Simulation summary

MoF$_5$* + B* → MoF$_4$* + BF* over Mo(110) at an B precoverage of 23.2 per nm², A = 1.12 nm² by harmonic transition-state theory on rev-vdW-DF2 (remark: this method missed its lab check on clean surfaces' barriers; an adsorbed state may be short-lived; a ligand has nearly left the adsorbed molecule; the barrier may be too high, as the path starts above the reactants' lowest state; only an estimate, as no saddle converged) => log10 of the reverse rate constant in s⁻¹ at 300 °C, per site at unit coverages -11.1
dissociation of adsorbed CH$_3$N into CH$_3$* and N* on Si-terminated C54 TiSi$_2$(111) by harmonic transition-state theory on rev-vdW-DF2 (remark: this method missed its lab check on barriers; a lower minimum than the products' lies just after the saddle) => log10 of the reverse rate constant in s⁻¹ at 300 °C, per site at unit coverages -3.4
decomposition of adsorbed CH$_3$C(C)NCCHN to adsorbed CH$_3$C(C)NC and adsorbed HCN on Al/Co-terminated CoAl(110) by harmonic transition-state theory on optB88-vdW//rev-vdW-DF2 (remark: the same calculation in rev-vdW-DF2 missed its lab check on barriers; the program warned about an electronic state) => log10 of the reverse rate constant in s⁻¹ at 300 °C, per site at unit coverages -2.4
reaction of surface-bound Si$_2$H$_6$ with one iodine adatom to yield SiH$_3$SiH$_2$ and HI, both adsorbed, on the Si-terminated (210) face of TiSi (b axis shortest, a axis longest) by harmonic transition-state theory on RPBE//rev-vdW-DF2 (remark: the barrier may be far too high, as the path may not begin at the reactant's lowest pose; only an estimate, as no saddle converged) => log10 of the reverse rate constant in s⁻¹ at 300 °C, per site at unit coverages 3.1
Al(CH$_3$)$_3$* + RhCl(CO)$_2$* → Al(CH$_3$)$_3$Cl* + Rh(CO)$_2$* on Rh(111) by harmonic transition-state theory on optB88-vdW//rev-vdW-DF2 (remark: the same calculation in rev-vdW-DF2 missed its lab check on barriers; a pose with a barely broken bond is lower; only an estimate, as no saddle converged) => log10 of the reverse rate constant in s⁻¹ at 300 °C, per site at unit coverages 11.9
reaction Mo(CH3C(CH2)(CH3)N)((CH3)3CN)* → Mo((CH3)3CN)* + CH3C(CH2)(CH3)N* on Si-terminated tetragonal MoSi2(112) by harmonic transition-state theory on RPBE//rev-vdW-DF2 (remark: the surface itself rearranges; a much lower path may exist; no saddle, and the path may rise further) => log10 of the reverse rate constant in s⁻¹ at 300 °C, per site at unit coverages 1.5
the reaction H2O* + O* → 2 OH* on Ru(0001) precovered with 11.8 O per nm², 1.02 nm² cell by harmonic transition-state theory on rev-vdW-DF2 (remark: this method missed its lab check on clean surfaces' barriers) => log10 of the reverse rate constant in s⁻¹ at 300 °C, per site at unit coverages 9.5
elementary step AlF$_2$I* → AlFI* + F* at the Al/Ni-terminated (110) surface of NiAl by harmonic transition-state theory on RPBE//rev-vdW-DF2 => log10 of the reverse rate constant in s⁻¹ at 300 °C, per site at unit coverages 12.0, base-10 logarithm of the reactive sticking coefficient at 300 °C -0.5
reaction Ti(C2H5)CpCl2* + H* → TiCpCl2* + C2H6* on Al-terminated Al3Ti(110) by harmonic transition-state theory on rev-vdW-DF2 (remark: this method missed its lab check on barriers; the barrier may be far too high, as the path may not begin at the reactant's lowest pose; the path may not begin at the reactant's pose) => log10 of the reverse rate constant in s⁻¹ at 300 °C, per site at unit coverages -6.8
reaction [CH3][N]1[SiH]2[N]([CH3])[C]12[CH3]* → cyclo[C(CH3)N(CH3)SiHN(CH3)]* on Ir(111) by harmonic transition-state theory on r²SCAN+rVV10//rev-vdW-DF2 (remark: the same calculation in rev-vdW-DF2 missed its lab check on barriers; it probably has a faster way to split; further bonds break past the saddle) => log10(k$_{rev}$/s⁻¹) at 300 °C 4.3, base-10 logarithm of the reactive sticking coefficient at 300 °C 0.0
*TaCl$_5$ + *AlH$_3$ → *AlH$_3$Cl + *TaCl$_4$ on Al-terminated Al$_3$Ta(110) by harmonic transition-state theory on rev-vdW-DF2 (remark: this method missed its lab check on barriers; the program warned about an electronic state) => log10 of the reverse rate constant in s⁻¹ at 300 °C, per site at unit coverages -0.4
SiI$_2$N(CH$_3$)$_2$(a) → N(CH$_3$)$_2$(a) + SiI$_2$(a) at the Si-terminated NbSi$_2$(10$\bar{1}$2) surface by harmonic transition-state theory on optB88-vdW//rev-vdW-DF2 (remark: the same calculation in rev-vdW-DF2 missed its lab check on barriers; the surface itself rearranges) => log10 of the reverse rate constant in s⁻¹ at 300 °C, per site at unit coverages 7.6
the reaction H2O* + Cl* → HCl* + OH* on Al-terminated γ-TiAl(110) by harmonic transition-state theory on r²SCAN+rVV10//rev-vdW-DF2 (remark: the same calculation in rev-vdW-DF2 missed its lab check on barriers; the slab's lower magnetic state isn't used) => log10 of the reverse rate constant in s⁻¹ at 300 °C, per site at unit coverages 10.0
reaction Al(Cp)* → Al* + (Cp)* on Al-terminated θ-CuAl2(001) precovered with 10.9 Al per nm², A = 1.46 nm² by harmonic transition-state theory on rev-vdW-DF2 (remark: this method missed its lab check on clean surfaces' barriers; an adsorbed state may be short-lived) => log10 of the reverse rate constant in s⁻¹ at 300 °C, per site at unit coverages 5.7
the reaction Mo(NH)F* + H* → Mo(NH)* + HF* on Mo/N-terminated β-Mo2N(001) by harmonic transition-state theory on rev-vdW-DF2 (remark: this method missed its lab check on barriers; the program warned about an electronic state; the barrier may be far too high, as the path may not begin at the reactant's lowest pose) => log10 of the reverse rate constant in s⁻¹ at 300 °C, per site at unit coverages 9.9
decomposition SiI$_3$* → SiI$_2$* + I* over Ni-terminated δ-Ni$_2$Si(100), indexed with b < a < c by harmonic transition-state theory on optB88-vdW//rev-vdW-DF2 (remark: the same calculation in rev-vdW-DF2 missed its lab check on barriers; a bond is so stretched that an adsorbate may be little more than its pieces; no saddle was found on the path) => log10 of the reverse rate constant in s⁻¹ at 300 °C, per site at unit coverages 5.6